Computed values

PBEsol predicts that Cu4In4SeS7 (space group Imm2) has a mean atomic volume of 21.2 A^3/atom.

r2SCAN gives tetragonal ordered AlP0.25As0.5Sb0.25 (space group I-42m) a mean atomic volume of 23.7 A^3/atom.

HISS predicts that orthorhombic ordered Hf1.5Ti0.5NiSi2 (space group Amm2) has a mean atomic volume of 14.9 A^3/atom.

r2SCAN gives monoclinic Ti3SnO8 (space group P2) a mean atomic volume of 10.7 A^3/atom.

HSE06 predicts that orthorhombic Ba2CaMgGe2 (space group Pmc21) has a mean atomic volume of 31.0 A^3/atom.

PET-OMat-S (machine-learned potential) predicts that rhombohedral CaCu2Al (space group R-3m) has a mean atomic volume of 19.5 A^3/atom.

r2SCAN predicts that hexagonal Ti2PdN (space group P63/mmc) has a mean atomic volume of 12.7 A^3/atom.

PET-MAD-S 1.6 (machine-learned potential) predicts that hexagonal WS2O (space group P6/mmm) has a mean atomic volume of 22.3 A^3/atom.

HSE06 predicts that tetragonal ordered In0.125Ga0.875 (space group I4/mmm) has a mean atomic volume of 19.6 A^3/atom.

PET-OMat-S (machine-learned potential) gives orthorhombic Ba3Sr3Mg3Zn2HgN3 (space group Pmmm) a mean atomic volume of 26.7 A^3/atom.

BLYP gives Sr2Ni4Mg3Zn3 (space group Cmmm) a mean atomic volume of 19.5 A^3/atom.

r2SCAN+rVV10 gives monoclinic PbSnSe2 (space group P21/m) a mean atomic volume of 27.5 A^3/atom.

revTPSS gives Mg6SiCTe2 (space group Fm-3m) a mean atomic volume of 21.3 A^3/atom.

SCAN+rVV10 gives monoclinic MnPtSe2S2 (space group P2/m) (remark: not the ground state) a mean atomic volume of 20.3 A^3/atom.

Stillinger-Weber (force field) predicts that monoclinic Cd6S5Te (space group C2) has a mean atomic volume of 26.2 A^3/atom.

LDA predicts that monoclinic ordered Li2Si0.5Ge0.5S3 (space group Cm) has a mean atomic volume of 18.6 A^3/atom.

PET-OMat-S (machine-learned potential) gives cubic V12GeAs3 (space group Fm-3) a mean atomic volume of 13.3 A^3/atom.

MACE-MPA-0 (machine-learned potential) gives monoclinic PdAu2Sn4 (space group C2/m) a mean atomic volume of 23.8 A^3/atom.

PET-OMat-S (machine-learned potential) gives monoclinic Ir5Au (space group P2/m) a mean atomic volume of 15.0 A^3/atom.

PET-OMat-S (machine-learned potential) gives orthorhombic Ni4TiSi3 (space group Cmm2) a mean atomic volume of 12.0 A^3/atom.

r2SCAN+D3(BJ)-ATM gives orthorhombic TiNb5Ge2 (space group Amm2) a mean atomic volume of 16.7 A^3/atom.

PBEsol predicts that monoclinic HfZrTiN2 (space group Cm) has a mean atomic volume of 13.0 A^3/atom.

r2SCAN gives tetragonal CaLa4Au5 (space group P4/mmm) a mean atomic volume of 26.3 A^3/atom.

PBEsol gives orthorhombic Ru5Ni3Ir3Co (space group Imm2) a mean atomic volume of 12.6 A^3/atom.

PET-OMat-S (machine-learned potential) gives orthorhombic Fe2CoNi (space group Pmmm) a mean atomic volume of 11.3 A^3/atom.

r2SCAN gives MgLaRhSi2 (space group I-4m2) a mean atomic volume of 18.9 A^3/atom.

MEAM (force field) predicts that orthorhombic MnCo (space group Pmma) has a mean atomic volume of 11.4 A^3/atom.

PBEsol gives RuRhNi2Cu8 (space group I4/mmm) a mean atomic volume of 11.6 A^3/atom.

HSE06 predicts that monoclinic Pt16BiSb (space group C2/m) has a mean atomic volume of 15.8 A^3/atom.

HSE06 gives monoclinic LaTeO4F (space group C2/m) a mean atomic volume of 18.8 A^3/atom.

PET-OMAD-S (machine-learned potential) gives Y6P2Sb3As (space group Cm) a mean atomic volume of 25.4 A^3/atom.

PBEsol gives hexagonal FeIrGa (space group P-62m) a mean atomic volume of 13.5 A^3/atom.